[r2SCAN+rVV10] isolated Mn adatom on Ir(111): adatom–Ir bond length (shortest) at the lowest-barrier diffusion transition state = 2.46 Å, elevation above the unadsorbed surface's outermost atom at the activated state of the easiest hop = 2.02 Å, QTAIM (Bader) charge at the saddle point of the lowest-barrier hop = 0.82 e, abs(ms) of the adatom from Hirshfeld partitioning, saddle point of the lowest-barrier hop = 4.52 Bohr magnetons